Simulation summary

- tetragonal ThCo₂Si₂ (I4/mmm, tetragonal), double counting: fixed, kelvin: 600: PBEsol+DMFT at 600 K with a fixed double counting, paramagnetic paramagnetic DMFT band gap 0.0 eV, m*/m_band (DMFT) 1.7, electronic specific heat coefficient γ per formula unit from dynamical mean-field theory 31.8 mJ/(mol K²), largest long-lived local moment of the paramagnet along a single axis from dynamical mean-field theory 0.39 Bohr magnetons, maximum DMFT instantaneous local moment √⟨m_z²⟩ 1.42 Bohr magnetons